{"compound": "ZrAl2", "space_group": "Cmmm", "method": "r²SCAN", "volume [A^3/atom]": 18.0}
{"compound": "BaDyCuTe3", "space_group": "Cmcm", "method": "r²SCAN+rVV10, Reuss's bound at 300 K", "r2SCAN+rVV10 bulk modulus (Reuss average) at 300 K [GPa]": 39.8}
{"compound": "Pd₂MnZn₂O₈", "space_group": "C2/m, No. 12", "method": "HSE06, on the structure from r²SCAN, of the electrons alone, at long wavelengths", "Δn": 0.561, "refractive index": 2.516}
{"compound": "OsCoMn₆", "space_group": "Cmmm, No. 65", "system": "(201) slab", "method": "r²SCAN", "E_surf [J/m2]": 2.29}